First-principles data

When CeB2O4Cl (space group P-1, triclinic) is calculated with HSE06+D3, the computed band gap is 4.56 eV.
When Ba5Bi2O2 (barium bismuth oxide) (space group C2/m, monoclinic) is calculated with hybrid DFT (HSE06) (remark: without spin-orbit coupling), the computed band gap is 0.22 eV.
We ran hybrid DFT (HSE06) on Hg2ZnSe2S (space group Cmc2_1, orthorhombic) and found that its computed band gap is 0.81 eV.
We ran r²SCAN+rVV10 on Sc5Sb4S (space group I4/m, tetragonal) and found that its computed band gap is 0.00 eV.